Computed values

binary-encounter-Bethe (BEB) theory on G0W0 levels//ωB97X-D3(BJ) predicts that gaseous SeH(SiMe3) (name: hydrido(trimethylsilyl)selenium) (remark: not checked against measurements) has a Maxwellian-averaged ionization rate coefficient at an electron temperature of 2 eV of 6.3e-16 m³/s, a Maxwellian-averaged ionization rate coefficient at an electron temperature of 3 eV of 4.7e-15 m³/s, a Maxwellian-averaged ionization rate coefficient at an electron temperature of 5 eV of 2.9e-14 m³/s and a Maxwellian-averaged ionization rate coefficient at an electron temperature of 10 eV of 1.4e-13 m³/s. RPBE gives Co substituting for Cu at the Σ5 (310)[001] symmetric tilt grain boundary in fcc Cu (one Co atom per 0.20 nm² of boundary, pulled along its normal at 0 K with the lateral lattice held, 40-site bicrystal 3.6 Å across at its narrowest with boundaries 12 Å apart) (remark: not checked against measurements; less sure, as a step didn't converge; the boundary with Co gave way in part first, so it may depend much on the loading steps; too small to tell from the scatter between runs) a change in ideal tensile strength relative to the clean grain boundary of 5.3 %.